DFT results

OFR2 run on ordered Be2Hf0.25Zr0.75 [Fmmm] finished: DOS within ~0.4 eV of EF = 0.649 states/eV per atom
r2SCAN+rVV10 run on ε-FeSi-type nickel monosilicide, Si-site Zn (ZnSi), 1 out of 16 (remark: doubtful: the average over energy may be far from the value at the Fermi level itself, and can even change the other way) finished: DOS within ~0.4 eV of EF = 0.289 states/eV per atom
GFN1-xTB (tight binding) run on Nb6SnS8 (niobium tin sulfide) [P-3], S-site Cl (ClS) (4-fold site), 1 out of 24 finished: DOS within ~0.4 eV of EF = 0.817 states/eV per atom
DFT (PBEsol) run on Hf-V-Co compound Hf2V3Co [R-3m] (remark: doubtful: the average over energy may be far from the value at the Fermi level itself, and can even change the other way) finished: DOS within ~0.4 eV of EF = 1.016 states/eV per atom
DFT (PBEsol) run on Fe-Co-Ni compound Fe2CoNi [Cm], neutral vacancy on the Ni sublattice (VNi), 36-atom supercell finished: DOS within ~0.4 eV of EF = 1.377 states/eV per atom, near-EF spin polarization = -29.20 %, net spin magnetization integrated over the cell = 62.86 μB, maximum spin magnetic moment on a single atom = 2.512 μB
r2SCAN meta-GGA run on Sc-Zr-In compound Sc12ZrIn3 [P4/mmm], In-site Ga (GaIn) (site 2 of 2), 1 out of 6 finished: DOS within ~0.4 eV of EF = 1.324 states/eV per atom
r2SCAN-L run on TiNbMo14 [Cmmm] finished: DOS within ~0.4 eV of EF = 0.572 states/eV per atom
DFT (PBEsol) run on NiAl5 [I4/mcm], Sn substituting for Al (10-fold site), 1 in 40 finished: DOS within ~0.4 eV of EF = 0.290 states/eV per atom